| Crystal | System | Theory | Remark | ¹¹⁵In nuclear quadrupole coupling constant (C_Q) [MHz] | EFG asymmetry parameter η |
|---|---|---|---|---|---|
| amorphous InGaZnO4 | In atom (with a share of the trapped electrons; neighbours O at 2.15, 2.16, 2.19 and 2.20 Å; nearest metal Ga at 2.92 Å; 4.7 Å from the defect) at an O vacancy holding one H (charge -1; as H on metal; the missing O was bonded to 2 Ga and 1 Zn; nearest metals Ga at 1.9 Å, Zn at 2.5 Å, Ga at 2.9 Å, Ga at 3.1 Å and In at 3.6 Å) | LAK on r2SCAN geometries | such values missed their lab check, which had only other elements; a learned potential made the glass; metals trap two of the electrons, and in HSE06 such forms are almost never as stable as charge +1; includes a lasting rearrangement of the glass | 176 | 0.23 |